First-principles data

- monoclinic Li2TeO3 (space group Cc): DFT-LDA (remark: doubtful) harmonic mean of the directional hole effective masses 2.246 m₀